DFT results

Task: estimate the DFT-r2SCAN result for a complex of an oxygen self-interstitial and a hafnium-for-aluminum substitution (O_i–Hf_Al) in sapphire (aluminium oxide) (charge state +1) (remark: such values missed their lab check, which had only other elements).
Answer: initial-state chemical shift of the aluminum 2p binding energy for one atom 2.3 Å from the centre of the defect, referenced to the perfect lattice 0.03 eV, initial-state chemical shift of the aluminum 2p binding energy for one atom 2.5 Å from the centre of the defect, referenced to the perfect lattice 0.75 eV, initial-state chemical shift of the aluminum 2p binding energy for one atom 2.8 Å from the centre of the defect, referenced to the perfect lattice 0.66 eV and initial-state chemical shift of the aluminum 2p binding energy for one atom 3.7 Å from the centre of the defect, referenced to the perfect lattice 0.46 eV

Q: What does DFT-r2SCAN give for a complex of an yttrium-for-aluminum substitution and a silicon-for-aluminum substitution (Y_Al–Si_Al) in wurtzite aluminum nitride in P6_3mc, no. 186 (charge state +1) (remark: such values missed their lab check, which had only other elements)?
A: The initial-state Al 2p core-level binding-energy shift relative to the perfect crystal (single atom 3.5 Å from the defect center, lower value of the 2 inequivalent sites at that distance) is 0.34 eV, the initial-state ΔE_B(Al 2p) w.r.t. perfect crystal (one atom at r = 3.5 Å from defect center, higher-valued of 2 site types at this r) is 0.63 eV, the initial-state chemical shift of the aluminum 2p binding energy for one atom 4.0 Å from the centre of the defect, referenced to the perfect lattice is 0.60 eV, the initial-state chemical shift of the Al 2p binding energy with respect to the defect-free host, averaged over 3 atoms located 4.1 Å from the center of the defect is 0.61 eV, the initial-state chemical shift of the aluminum 2p binding energy for one atom 4.2 Å from the centre of the defect, referenced to the perfect lattice is 0.29 eV and the initial-state chemical shift of the aluminum 2p binding energy for one atom 4.7 Å from the centre of the defect, referenced to the perfect lattice is 0.45 eV.

Q: What does DFT-r2SCAN give for a complex of a magnesium-for-aluminum substitution and a calcium-for-lanthanum substitution (Mg_Al–Ca_La) in rhombohedral lanthanum aluminum oxide in R-3c, no. 167 (charge state 0) (remark: such values missed their lab check, which had only other elements)?
A: The initial-state chemical shift of the aluminum 2p binding energy for one atom 4.0 Å from the centre of the defect, referenced to the perfect lattice is -0.04 eV.